Calculated properties

formula & symmetry & theory & calculated bandgap [eV] \\
\hline
SrPbTe2 & R-3m & HISS & 2.3 \\